Computed values

| compound | symmetry | case | functional | result |
|---|---|---|---|---|
| Co4Fe9Mn3 | #47 | [001] axis strained uniaxially by +0.75% | PBE | DOS within ~0.4 eV of E_F 0.979 states/eV per atom; DOS spin polarization near E_F 15.05 %; largest single-site spin moment (m_max) 2.446 μB; strain energy 0.336 meV/atom; uniaxial tensile stress (negative in compression) 1.200 GPa |
| YScTi2O6 | P21/c | - | PBE | DOS within ~0.4 eV of E_F 0.368 states/eV per atom; DOS spin polarization near E_F 76.63 %; largest single-site spin moment (m_max) 0.975 μB |
| NbTaC2 | #12 | - | r²SCAN | DOS within ~0.4 eV of E_F 0.333 states/eV per atom |
| Bi3Ba2KO9 | #164 | constrained to the KBa2Nb3O9 lattice | PBEsol | DOS within ~0.4 eV of E_F 0.081 states/eV per atom |
| PtMg2 | #180 | constrained to the Mg2Ni lattice | PBE | DOS within ~0.4 eV of E_F 0.335 states/eV per atom |
| Mg2CdCo3O6 | P3m1 | - | PBE | DOS within ~0.4 eV of E_F 0.679 states/eV per atom; DOS spin polarization near E_F -91.00 %; largest single-site spin moment (m_max) 2.598 μB |
| Pt8GeSi7 | #8 | (010)-plane biaxial strain: +0.5% | LAK | DOS within ~0.4 eV of E_F 0.245 states/eV per atom |
| Au2CuSn3 | Cmc21 | +1% biaxial strain in the (001) plane | PBE | DOS within ~0.4 eV of E_F 0.377 states/eV per atom; ⟨σ_∥⟩ (tension positive) 1.324 GPa |